DFT results

Within r2SCAN+rVV10, the band of the antisymmetric deformation of CH3 bonded to C (2 modes per cell) at the reacting site before the step Et* + H* → C2H6 (earlier: C2H6 dissociates at a bond to H) on bare Ir(111) (1.0 nm² cell) (remark: such values missed their lab check in r2SCAN+rVV10) is found to have a harmonic wavenumber (intensity-weighted mean) of 1436 cm-1 and a harmonic wavenumber with D in place of H of 1050 cm-1.
The band of the In-O stretch of OH bonded to Ga and In (mixed with the bend of OH bonded to Ga and In; one mode per cell) at the reacting site before the step O-H* + O-AlCl2* → (O)2AlCl* + HCl (earlier: AlCl3 monomer binds at O-H and loses Cl as HCl) on OH-terminated amorphous InGaZnO4 (6.9 OH nm⁻²) (slab model with a cell area of 1.2 nm²) was studied in PBEsol (remark: such values missed their lab check in r2SCAN+rVV10; one small patch, and a learned potential made the glass; other bonds also changed, which the equation doesn't show; less sure, as it couples to atoms that were held), where its harmonic wavenumber equals 457 cm-1.
Within r2SCAN+rVV10, the band of the Hf-N stretch of N bonded to two C and Hf (mixed with the rock of CH3 bonded to N; one mode per cell) at the reacting site before the step N-Hf(NH2)(NMe2)2* + NH3 → N-Hf(NH2)2(NMe2)* + HNMe2 (earlier: Hf(NMe2)4 binds at N-H and loses NMe2 as HNMe2, then NH3 replaces the grafted group's NMe2 with NH2, releasing HNMe2) on β-Si3N4(0001) covered with NH2 (6.0 nm⁻²) and NH (6.0 nm⁻²) (slab model with a cell area of 1.5 nm²) (remark: such values missed their lab check in r2SCAN+rVV10) is found to have a harmonic wavenumber of 527 cm-1 and a harmonic wavenumber with D in place of H of 460 cm-1.
The band of the bend of SiH bonded to Ge and two Si (2 modes per cell) beside the reacting site before the step B2H6(g) → BH3* + BH3(g) (at two bonded surface atoms (bare Ge and bare Ge)) on otherwise H-passivated (110) surface of Si (slab model with a cell area of 1.3 nm²) was studied in PBEsol, where its harmonic wavenumber (intensity-weighted mean) equals 583 cm-1.
Within PBEsol, the band of the symmetric Ru-C stretch of CH3 bonded to three Ru (3 modes per cell) at the reacting site after the step AlMe2* → AlMe* + Me* (earlier: AlMe3 monomer dissociates at its bond to Me) on bare Ru(0001) surface (slab model with a cell area of 1.0 nm²) (remark: such values missed their lab check in r2SCAN+rVV10; one Me had left the Al atom beforehand, which the equation doesn't show; the product may have lower forms) is found to have a harmonic wavenumber (intensity-weighted mean) of 408 cm-1.
Within rev-vdW-DF2, the band of the antisymmetric deformation of CH3 bonded to C (5 modes per cell) at the reacting site after the step Ru(dmbd)(CO)3 → Ru(dmbd)(CO)2* + CO* (dmbd = 2,3-dimethylbutadiene) on bare Al(111) surface (slab model with a cell area of 1.1 nm²) (remark: such values missed their lab check in r2SCAN+rVV10; the product may have lower forms) is found to have a harmonic wavenumber (intensity-weighted mean) of 1420 cm-1.
Within HSE06 at r2SCAN's lattice, a pair made of scandium incorporated on the silicon sublattice and boron incorporated on the silicon sublattice in 4H-silicon carbide (4H polytype, charge 0, C1 symmetry, local vibrational mode: the 3rd highest of 3, mostly of atoms other than the defect's B, in a phonon gap) (remark: its lab check passed, but had no case like this) is found to have a harmonic wavenumber of 683 cm-1.
Within r2SCAN, a pair made of a hydrogen interstitial and aluminum incorporated on the lanthanum sublattice in hexagonal lanthanum oxide (P-3m1, trigonal) (charge +1, C1 but nearly Cs symmetry, local vibrational mode: the highest of 7, mainly a stretch of O-H) is found to have a harmonic wavenumber of 3580 cm-1, a harmonic wavenumber (D in place of the defect's H) of 2605 cm-1 and a harmonic wavenumber (¹⁸O in place of ¹⁶O at an O 0.97 Å from the defect's H) of 3569 cm-1.
The band of the symmetric C-H stretch of CH3 bonded to N (2 modes per cell) at the reacting site before the step O-H* + (O)2Hf(NEtMe)2* → (O)3Hf(NEtMe)* + HNEtMe (earlier: Hf(NEtMe)4 binds at O-H and loses NEtMe as HNEtMe, then the grafted group loses NEtMe as HNEtMe to another O-H) on OH-terminated amorphous SiO2 (4.1 OH nm⁻²) (slab model with a cell area of 1.5 nm²) was studied in rev-vdW-DF2 (remark: such values missed their lab check in r2SCAN+rVV10; one small patch, and a learned potential made the glass), where its harmonic wavenumber (intensity-weighted mean) equals 2875 cm-1.
Within HSE06 at r2SCAN's lattice, a pair made of a missing gallium atom and nitrogen incorporated on the arsenic sublattice in zinc-blende gallium arsenide (F-43m, cubic) (charge -3, C3v symmetry, local vibrational mode: the 2nd highest of 2) is found to have a harmonic wavenumber (64-site cell, one k-point) of 316 cm-1.
Within r2SCAN, a pair made of silicon incorporated on the aluminum sublattice and nitrogen incorporated on the oxygen sublattice in rhombohedral lanthanum aluminate (charge +4, C1 symmetry, local vibrational mode: the highest of 5 found about its light atoms) (remark: its lab check passed, but had no case like this) is found to have a harmonic wavenumber of 1040 cm-1, a harmonic wavenumber (³⁰Si in place of ²⁸Si at the defect's Si) of 1027 cm-1, a harmonic wavenumber (¹⁵N in place of ¹⁴N at the defect's N) of 1037 cm-1 and a harmonic wavenumber (¹⁸O in place of ¹⁶O at an O 1.60 Å from the defect's Si) of 1030 cm-1.
The band of the skeletal bend at N bonded to two C and two W (mixed with the antisymmetric W-N stretch of N bonded to two C and two W; the 2nd highest in wavenumber of 3 such; one mode per cell) at the reacting site after the step SiMe3(NMe2) → SiMe3* + NMe2* on bare W(110) surface (slab model with a cell area of 1.1 nm²) was studied in PBEsol (remark: such values missed their lab check in r2SCAN+rVV10; the product may have lower forms), where its harmonic wavenumber equals 380 cm-1.